Calculated properties

Compound, Space group, Functional, Result, experiment
KPb2Cl5, P21/c, DFT (r2SCAN), density ρ 4.71 g/cc; energy relative to competing phases -15 meV per atom; cohesive energy (E_coh) 3.25 eV atom⁻¹, density = 4.629 g/cm³ (monoclinic)
Co15Ga17, I4/mmm, DFT (r2SCAN), ΔHf -0.1 eV atom⁻¹, -